| compound | symmetry | case | functional | remark | result |
|---|---|---|---|---|---|
| thermal ALD of NiSi on Ni/Si-terminated NiSi(111) from NiCp2, then Si3H8 | - | doses: 10 Pa for 2 s then 100 Pa for 10 s, with 5 s purges | a mean-field microkinetic model on RPBE//rev-vdW-DF2 (worse than guessing on published processes) | this model missed its lab check; the model has no sink for the precursor's carbon, so any that stays limits growth; no growth of NiSi; that may be false, as this functional puts deposition too far uphill; not yet steady | net Ni growth per cycle (100 °C) 0.00 atoms/nm²; net Si growth per cycle (100 °C) 0.00 atoms/nm²; net Ni growth per cycle (200 °C) 0.00 atoms/nm²; net Si growth per cycle (200 °C) 0.00 atoms/nm² |
| aqueous Si–Ge oxidation reaction between H2O2 and the Si(GeH3)F2–GeH3 molecular cluster model of SiGe | - | reactants plus 3 explicit H2O, etchant conc. 1 M, multistep oxidative route | ωB97M-V/SMD//B3LYP-D4 | this method missed its lab check | electronic energy of the reactant complex relative to the separated reactants -26.9 kJ/mol; electronic energy of the first transition state relative to the separated reactants (Si-O forms and H transfer) -14.1 kJ/mol; electronic energy of the intermediate relative to the separated reactants (adduct) -18.7 kJ/mol; electronic energy of the second transition state relative to the separated reactants (Ge-O forms, Si-Ge breaks, O-O breaks and 2 H transfers) 18.5 kJ/mol; electronic energy of the product complex relative to the separated reactants -511.4 kJ/mol |
| the reaction Al(CH3)2Cl* → Al(CH3)2* + Cl* on Al-terminated θ-CuAl2(001) precovered with 15.7 Al per nm² | - | 1.46 nm² cell | harmonic transition-state theory on r²SCAN+rVV10//rev-vdW-DF2 | the same calculation in rev-vdW-DF2 missed its lab check on clean surfaces' barriers; the surface itself rearranges | log10 of the forward rate constant in s⁻¹ (200 °C) 9.6; log10 of the forward rate constant in s⁻¹ (300 °C) 10.3; log10 of the forward rate constant in s⁻¹ (400 °C) 10.7; log10 of the backward rate constant in s⁻¹ (300 °C, per site at unit coverages) 10.4; log10 of the reaction probability per collision from the gas (300 °C) 0.0 |
| elementary step cyclo[C(CHCH)CHCHCHCHCH]* + O* -> cyclo[C(CHC)CHCHCHCHCH]* + OH* on the Ru(0001) surface | - | - | r²SCAN+rVV10//rev-vdW-DF2 | not checked against measurements | reaction energy (each species adsorbed separately) 0.50 eV |
| interstitial H in amorphous In-Ga-Zn oxide (In:Ga:Zn = 1:1:4) | - | - | DD-PBE0 | a learned potential made the glass; not checked against measurements; in r2SCAN it would probably ionise first at some sites | standard deviation over sites of the lowest single-hop barrier (charge -1, H moves among the metals) 0.30 eV |
| dissociation of Ta(CH3)Cl* into Ta(CH3)* and Cl* on N-terminated ε-TaN(10-11) | - | - | harmonic transition-state theory on RPBE//rev-vdW-DF2 | - | log10 of the forward rate constant in s⁻¹ (200 °C) 6.7; log10 of the forward rate constant in s⁻¹ (300 °C) 8.0; log10 of the forward rate constant in s⁻¹ (400 °C) 8.9; log10 of the backward rate constant in s⁻¹ (300 °C, per site at unit coverages) 7.4 |
| low-density amorphous InGaZnO4 (5.53 g/cm³) | - | O atom (bonded to 3 In and 1 Zn; 2.69 Å from the defect) at an O vacancy (charge 0; the missing O was bonded to 3 In and 1 Ga; nearest metals In at 1.7 Å, Ga at 1.8 Å, In at 2.4 Å, In at 2.6 Å and Zn at 3.3 Å) | LAK on r²SCAN geometries | such values missed their lab check; a learned potential made the glass; the sign means little, as η is near 1 | quadrupole coupling C_Q of ¹⁷O -2.33 MHz |
| Ge-doped antipolar orthorhombic Pbca Hf0.5Zr0.5O2 with 9.38% of the cation sites occupied by Ge | - | 0 GPa, Zr15Hf14Ge3O64 quasirandom supercell, single configuration | r²SCAN+rVV10 | - | effective coordination number of O 3.3; mean bond length of O 2.108 Å |
| CH2CHCH2 adsorbate on Co(0001) | - | - | rev-vdW-DF2 | - | shortest bond from adsorbate C to surface Co 1.97 Å; longest C-H bond length within the adsorbate 1.13 Å; C-C bond length within the adsorbate 1.45 Å |
| gas-phase protolysis RuCp2 + HI → RuCpI + CpH | - | - | ωB97X-D3(BJ) | - | Ru-C distance (reacting bond in the first reactant) 2.17 Å; Ru-C Mayer bond order (reacting bond in the first reactant) 2.44; Hirshfeld charge on the Ru in the first reactant 0.30 e; H-I distance (reacting bond in the second reactant) 1.61 Å; H-I Mayer bond order (reacting bond in the second reactant) 0.99 |
| first intermediate in the aqueous cleavage of the Si-O bond of SiF3-OGe(OH)3 (a cluster model of SiGe's oxide) by OH⁻ | - | 3 further explicit waters, etchant at 1 mol/L, associative path; at this point: adduct | ωB97M-V/SMD//B3LYP-D4 | - | Si-O Wiberg bond order (bond to the leaving group) 0.69; intrinsic atomic orbital charge on the central Si 1.99 e; intrinsic atomic orbital charge on the leaving O -0.99 e |
| amorphous 1:3:6 indium-gallium-zinc oxide | - | O atom (neighbours Ga at 1.84 Å (which has 4 O), Ga at 1.96 Å (3 O), Zn at 2.08 Å (4 O), Zn at 2.14 Å (5 O); 3.02 Å from the defect) at an O vacancy holding two H (charge 0; as two H on metals; the missing O was bonded to 1 Ga and 3 Zn; nearest metals Zn at 2.0 Å, Zn at 2.1 Å, Ga at 2.6 Å, Zn at 2.8 Å and Zn at 3.3 Å) | LAK ΔSCF on r²SCAN geometries | not checked against measurements; a learned potential made the glass | core-level O 1s binding-energy shift (relative to its element's mean in the defect-free film) 0.65 eV |
| one Ta atom on a free-standing octahedral (1T) HfSe2 monolayer missing one Se atom from the upper face and a nearest Se atom from the lower face | - | relaxed adsorption geometry | r²SCAN+rVV10 | - | Bader charge of Ta 0.00 e; shortest Ta-Se distance 2.53 Å; shortest Ta-Hf distance 2.79 Å |
| the reaction W(C2H5)F2* → WF2* + C2H5* on W(110) | - | - | r²SCAN+rVV10//rev-vdW-DF2 | the same calculation in rev-vdW-DF2 missed its lab check | activation barrier from the adsorbed reactant 0.57 eV |
| 1T-hafnium disulfide | P-3m1, no. 164 | chlorine interstitial | DD-RSH-CAM | the guest may have taken a host atom's site | distance from the Cl atom to its nearest neighbour, Hf (charge +1) 2.61 Å |
| zinc-blende InP | F-43m | Si on P's site, charge -1, no free-carrier scattering | PBEsol (partly with r²SCAN force constants) + T-matrix and Boltzmann transport | the same calculation in r2SCAN missed its lab check on dopants that give free carriers; the defect's scattering is probably a little low; the change in the bonds probably reaches beyond the atoms calculated | lattice thermal conductivity at 300 K (1e17 defects/cm³) 51.1 W/(m K); lattice thermal conductivity at 300 K (1e18 defects/cm³) 50.9 W/(m K); lattice thermal conductivity at 300 K (1e19 defects/cm³) 49.1 W/(m K); lattice thermal conductivity at 300 K (1e20 defects/cm³) 38.4 W/(m K); lattice thermal conductivity at 300 K (1e21 defects/cm³) 20.8 W/(m K) |